Within PET-MAD-S 1.6 (machine-learned potential), W2TiSi2C5 (space group R3m) (+1% uniaxial strain along [0001]) is found to have a softest optical mode frequency at q = 0 (negative if unstable) of 59.18 cm^-1.
Within r²SCAN, Pd4Ag4Ge (space group No. 139) is found to have a softest optical mode frequency at q = 0 (negative if unstable) of 79.39 cm^-1.
Within r²SCAN, LiInK2TeSe (space group No. 24) is found to have a softest optical mode frequency at q = 0 (negative if unstable) of -109.7 cm^-1.
Within HSE, Zn2Cd2MgS5 (space group No. 44) (-0.5% biaxial strain in the (001) plane) is found to have a softest optical mode frequency at q = 0 (negative if unstable) of 46.34 cm^-1.
YAlO3 (space group No. 11) was studied in HSE, where its softest optical mode frequency at q = 0 (negative if unstable) equals -293.6 cm^-1.
CdGeN2 (space group No. 122) was studied in SevenNet-l3i5 (machine-learned potential), where its softest optical mode frequency at q = 0 (negative if unstable) equals 112.5 cm^-1.
Al4NP3 (space group No. 115) was studied in GGA-PBEsol, where its softest optical mode frequency at q = 0 (negative if unstable) equals 106.8 cm^-1.
W2TaTi (space group No. 216) was studied in EAM (force field), where its softest optical mode frequency at q = 0 (negative if unstable) equals 153.3 cm^-1.
TiZrBSe (space group No. 160) was studied in GGA-PBEsol, where its softest optical mode frequency at q = 0 (negative if unstable) equals 178.3 cm^-1, its phonon-limited basal-plane resistivity at 300 K equals 28.30 μΩ cm, its c-axis resistivity due to electron-phonon scattering at 300 K equals 75.10 μΩ cm, its electron-phonon coupling parameter equals 0.385 and its mean free path l_e of conduction electrons at 300 K equals 4.565 nm.
Within MACE-MPA-0 (machine-learned potential), Pd2La2Ge (space group No. 71) is found to have a softest optical mode frequency at q = 0 (negative if unstable) of 58.38 cm^-1.
CuHf2Ge (space group No. 123) was studied in HSEsol, where its softest optical mode frequency at q = 0 (negative if unstable) equals 91.43 cm^-1.
Within GGA-PBEsol, CoMn (space group No. 51) (at 4 GPa) is found to have a softest optical mode frequency at q = 0 (negative if unstable) of 162.3 cm^-1.
Within r²SCAN, Cd3MgS3Te (space group No. 31) is found to have a softest optical mode frequency at q = 0 (negative if unstable) of 35.78 cm^-1.
spinel Ni2GeO4 (at 12 GPa) was studied in PET-OMat-S (machine-learned potential), where its softest optical mode frequency at q = 0 (negative if unstable) equals 160.4 cm^-1.
Within MACE-MPA-0 (machine-learned potential), CuBO2 (space group No. 12) is found to have a softest optical mode frequency at q = 0 (negative if unstable) of 118.5 cm^-1.
AgYLaSc (space group No. 99) was studied in GGA-PBEsol, where its softest optical mode frequency at q = 0 (negative if unstable) equals 79.75 cm^-1.
Within GFN1-xTB (tight binding), Al4BAs5 (space group No. 160) is found to have a softest optical mode frequency at q = 0 (negative if unstable) of 23.71 cm^-1.
Within r²SCAN, chalcopyrite AlAgS2 is found to have a softest optical mode frequency at q = 0 (negative if unstable) of 37.02 cm^-1.
CdSr2O3 (space group No. 71) was studied in MACE-MPA-0 (machine-learned potential), where its softest optical mode frequency at q = 0 (negative if unstable) equals 88.40 cm^-1.
AlAu2 (space group No. 194) was studied in PET-OMat-S (machine-learned potential), where its softest optical mode frequency at q = 0 (negative if unstable) equals 40.19 cm^-1.
InCdGaF6 (space group P312) was studied in GGA-PBEsol, where its softest optical mode frequency at q = 0 (negative if unstable) equals 53.70 cm^-1, its mean electronic dielectric constant ε_∞ equals 2.824, its directionally averaged long-wavelength refractive index equals 1.680 and its birefringence Δn (n_e − n_o) equals 0.006.
CsCdBiCl6 (space group P312) was studied in r²SCAN, where its softest optical mode frequency at q = 0 (negative if unstable) equals 31.55 cm^-1, its mean electronic dielectric constant ε_∞ equals 2.797, its directionally averaged long-wavelength refractive index equals 1.672 and its birefringence Δn (n_e − n_o) equals -0.140.
Within MACE-MPA-0 (machine-learned potential), SnTi2N (space group No. 194) is found to have a softest optical mode frequency at q = 0 (negative if unstable) of 68.30 cm^-1.
Al2GaAs3 (space group No. 156) (-1% biaxial strain in the (10-10) plane) was studied in GGA-PBEsol, where its softest optical mode frequency at q = 0 (negative if unstable) equals 56.87 cm^-1, its average κ_L at 300 K equals 37.87 W m⁻¹ K⁻¹, its phonon thermal conductivity perpendicular to the c-axis at 300 K equals 40.79 W m⁻¹ K⁻¹, its lattice thermal conductivity parallel to c (300 K) equals 32.03 W m⁻¹ K⁻¹ and its Tr(κ_L)/3 at 300 K with zero isotopic mass variance equals 38.18 W m⁻¹ K⁻¹.